First-principles data

Formula & Symmetry & Case & Theory & Remark & Result \\
\hline
PbS & Fm-3m & coherent (111) twin boundary with cations at the boundary plane & DFT (r2SCAN) & not checked against measurements & planar fault energy 205 mJ/m² \\
gas-phase dissociation Zr(SiMe3)Cl3⁻ → Zr(SiMe3)Cl2 + Cl⁻ & - & - & ωB97M-V//ωB97X-D3(BJ) & not checked against measurements & 0 K dissociation energy 3.28 eV \\
NiPdGe & P4/nmm & r2SCAN structure & r2SCAN + Boltzmann transport with a constant relaxation time & this method missed its lab check on Hall coefficients for a constant mean free path; the mean Hall coefficient's sign depends on the scattering that is assumed & weak-field ordinary Hall coefficient at 295 K with the magnetic field along the a axis -0.079 ×10⁻¹⁰ m³/C; low-field ordinary Hall coefficient R$_{H}$ at 295 K for B ∥ c 0.616 ×10⁻¹⁰ m³/C; orientationally averaged weak-field ordinary Hall coefficient at 295 K 0.153 ×10⁻¹⁰ m³/C \\
the reaction Ti(N(CH3)2)4(g) + 2 SiH3N(CH3)2(g) → TiSi2(s) + 6 CH3NCH2(g) + 6 H2(g) & - & - & r2SCAN+rVV10//rev-vdW-DF2 & this method missed its lab check, putting depositions too far uphill & electronic reaction energy ΔE$_{r}$ 8.52 eV; free energy of reaction, ΔG$_{r}$, at 200 °C and a partial pressure of 1 bar for each gas 1.73 eV; free energy of reaction, ΔG$_{r}$, at 300 °C and a partial pressure of 1 bar for each gas 0.56 eV; free energy of reaction, ΔG$_{r}$, at 400 °C and a partial pressure of 1 bar for each gas -0.63 eV \\
layered hexagonal GaN doped with 33.3 cat% Lu, held flat & - & stress-free, Ga$_{32}$Lu$_{16}$N$_{48}$ SQS supercell, one configuration & DFT (PBEsol) & the same calculation in HSE06 missed its lab check & calculated band-gap energy (counting any defect levels) 1.1 eV \\
Nb & Im-3m & C interstitial migration & r2SCAN+rVV10 + harmonic transition-state theory on rescaled r2SCAN geometries and vibrations & the same calculation in r2SCAN missed its lab check on diffusivities & base-10 logarithm of the diffusivity D (m²/s) at 100 °C -25.2; base-10 logarithm of the diffusivity D (m²/s) at 400 °C -16.9; base-10 logarithm of the diffusivity D (m²/s) at 800 °C -13.1; apparent activation energy of the diffusion coefficient at 400 °C 1.38 eV; common logarithm of the diffusion frequency factor D₀ in m²/s at 400 °C -6.6 \\
formation of MoO$_{2}$Br$_{2}$* and NH$_{3}$* from MoO$_{2}$(NH$_{3}$)Br$_{2}$* on the Mo/N-terminated (001) facet of β-phase Mo$_{2}$N & - & - & harmonic transition-state theory on r2SCAN+rVV10//rev-vdW-DF2 & the same calculation in rev-vdW-DF2 missed its lab check on barriers & 200 °C forward rate constant, log10(k/s⁻¹) 4.0; 300 °C forward rate constant, log10(k/s⁻¹) 5.7; 400 °C forward rate constant, log10(k/s⁻¹) 7.0 \\
Be$_{17}$Zr$_{2}$ & R-3m & r2SCAN-relaxed structure & r2SCAN + Boltzmann transport with a constant relaxation time & this method missed its lab check on Hall coefficients for a constant mean free path & weak-field ordinary Hall coefficient at 295 K with the magnetic field along the a axis 1.82 ×10⁻¹⁰ m³/C; low-field ordinary Hall coefficient R$_{H}$ at 295 K for B ∥ c 1.20 ×10⁻¹⁰ m³/C; orientationally averaged weak-field ordinary Hall coefficient at 295 K 1.62 ×10⁻¹⁰ m³/C \\
amorphous WO$_{3}$, OH coverage 4.1 nm⁻² (native WOx model) & - & reaction Ru(tmm)(CO)3 → Ru(tmm)(CO)2* + CO (Ru(tmm)(CO)3 = tricarbonyl(trimethylenemethane)ruthenium) at a full inhibitor layer of trimethoxy(propyl)silane (bound by Si(nPr)(OMe)3 + H* → SiC5H13O2* + CH4O; 2.0 per nm²), less one molecule per cell,, 1.46 nm² of surface per supercell & HSE06-D3(BJ)//r2SCAN+rVV10 & not checked against measurements; one patch of a glass that a learned potential made & reaction energy including product desorption, relative to the separated reactants 1.06 eV \\
Rh$_{7}$Mg$_{4}$As$_{6}$ & Im-3m & r2SCAN-relaxed structure & DFT (r2SCAN) & - & Sharvin conductance per unit area through the (001) plane 0.252 ×10¹⁵ S/m²; Sharvin conductance per unit area through the (110) plane 0.268 ×10¹⁵ S/m²; Sharvin conductance per unit area through the (111) plane 0.277 ×10¹⁵ S/m² \\
hydroxylated monoclinic HfO$_{2}$(-111) surface with terminal and bridging OH densities of 2.3 and 2.3 nm⁻², respectively & - & reaction O-H* + SiMe3(NEt2) → O-SiMe3* + HNEt2 (first ligand exchange), slab model with a 1.31 nm² lateral cell & rev-vdW-DF2//r2SCAN+rVV10 & not checked against measurements & reactant adsorption energy (negative if bound) -0.86 eV; E$_{rxn}$ (separated products vs. separated reactants) -0.77 eV; reaction energy from separated reactants to separated products, best site found -1.00 eV; E(adsorbed products) − E(separated reactants), before desorption -0.98 eV; energy required to desorb the gaseous product 0.21 eV \\
Hf single atom on pristine 1H-phase WS$_{2}$ monolayer, free-standing & - & adsorption geometry, 81-atom sheet under periodic boundary conditions & r2SCAN+rVV10 & - & E$_{HOMO}$ − E$_{vac}$ (atom side) -4.10 eV; lowest unoccupied molecular orbital (LUMO) energy with respect to the vacuum on the atom's side of the sheet -3.78 eV \\